[HSEsol+SOC] Hg2PtCu3 (P-3m1, no. 164): density of states within about 0.2 eV of the Fermi level = 0.249 states/eV per atom
[SCAN] BaSrZrNbO6 (F-43m, no. 216): density of states within about 0.2 eV of the Fermi level = 0.225 states/eV per atom
[DFT (PBEsol)] CuGeBi (F-43m, no. 216): density of states within about 0.2 eV of the Fermi level = 0.322 states/eV per atom, mean Fermi velocity = 6.968 10⁵ m/s, elastic constant C11 = 121.5 GPa, elastic constant C12 = 56.33 GPa, elastic constant C44 = -1.09 GPa
[DFT-LDA] Hf2PdAg (Fm-3m): density of states within about 0.2 eV of the Fermi level = 1.091 states/eV per atom, mean Fermi velocity = 3.813 10⁵ m/s
[DFT (PBEsol)] Pt2IrZn (Cmmm, no. 65), at the lattice parameters of Pt2NiZn: density of states within about 0.2 eV of the Fermi level = 0.643 states/eV per atom, mean Fermi velocity = 5.602 10⁵ m/s, Drude plasma energy (mean over directions) = 7.465 eV, resistivity times mean free path, ρλ (mean over directions) = 6.412 10⁻¹⁶ Ω m²
[optB86b-vdW] Pt, (111)-plane biaxial strain: +1.5%: density of states within about 0.2 eV of the Fermi level = 1.836 states/eV per atom, mean Fermi velocity = 4.113 10⁵ m/s, Drude plasma energy (mean over directions) = 8.655 eV, Drude plasma energy (in the basal plane) = 8.456 eV, Drude plasma energy (along c) = 9.039 eV, resistivity times mean free path, ρλ (mean over directions) = 3.631 10⁻¹⁶ Ω m² [experiment: unstrained Pt (Fm-3m): plasma energy = 5.1 eV]
[r2SCAN+SOC] MoCuZn (P4mm, no. 99): density of states within about 0.2 eV of the Fermi level = 0.497 states/eV per atom
[DFT (PBEsol)] ScNb2Mn3 (P4/mmm, no. 123), under an applied pressure of 4 GPa: density of states within about 0.2 eV of the Fermi level = 0.920 states/eV per atom, spin polarisation near the Fermi level = -39.92 %, largest spin moment on one atom = 0.529 μB
[HSE06 hybrid DFT] HfTaB4 (P6/mmm, no. 191), at the lattice parameters of HfZrB4: density of states within about 0.2 eV of the Fermi level = 0.201 states/eV per atom
[r2SCAN meta-GGA] AuInSe4 (C2/m): density of states within about 0.2 eV of the Fermi level = 0.213 states/eV per atom
[DFT (PBEsol)] TaAg2Cu3 (P4mm, no. 99), under an applied pressure of 4 GPa: density of states within about 0.2 eV of the Fermi level = 0.501 states/eV per atom
[HSE06 hybrid DFT] AuCu I, uniaxial strain ε = +1% along [110]: density of states within about 0.2 eV of the Fermi level = 0.224 states/eV per atom, mean Fermi velocity = 11.47 10⁵ m/s, energy relative to the unstrained cell = 0.589 meV/atom, uniaxial stress, positive in tension = 1.252 GPa